First-principles data

When Tl₂TiF₆ (Fm3̄m, cubic) is calculated with hybrid DFT (HSE06), the computed energy band gap is 5.05 eV.
We ran optB86b-vdW on BiTi2NCl2 (P2/m) and found that its computed energy band gap is 0.00 eV.
We ran r²SCAN+rVV10 on Cs₂TlSbI₆ (R3̄, rhombohedral) and found that its computed energy band gap is 1.32 eV.
We ran hybrid DFT (HSE06) on Pb₅Bi₂S₈ (P3̄m1, trigonal) and found that its computed energy band gap is 0.93 eV.